Simulation summary

compound	system	theory	remark	segregation energy from a substitutional site in bulk Ru (negative if bound) [eV]
Cr at the Σ7 (21-30)[0001] symmetric tilt grain boundary in hcp Ru	substituting for Ru 2.0 Å from the boundary plane, one solute atom per 0.61 nm²	DFT-r2SCAN	this method missed its lab check	-0.10